- Mn₂Ni₂PdCu (space group #139), I4/mmm ordering, 56% unlike pairs: GGA-PBEsol enthalpy of formation 0.0 eV/atom